theta-Al2O3 in C2/m, Hf on Al's site next to interstitial H, charge -1, spin 1/2, on the Al site with 6 O at a mean 1.93 Å, about Cs symmetry | HSE06 | net spin on all the Al atoms 0.24 electrons | net spin on all the H atoms 0.11 electrons | net spin on all the Hf atoms 0.35 electrons | net spin on all the O atoms 0.30 electrons